r²SCAN gives chlorine substituting for oxygen in amorphous InGaZnO$_{4}$ generated with a cooling rate of 270 K/ps (charge -1, as a chloride ion, with two electrons trapped near it, with Cl bonded to Ga at 2.21 Å, Ga at 2.29 Å, In at 2.95 Å) (remark: a learned potential made the glass) a highest harmonic wavenumber of the defect's atoms, with the host held of 355 cm-1 and a Bader charge of that Cl of -0.63 e.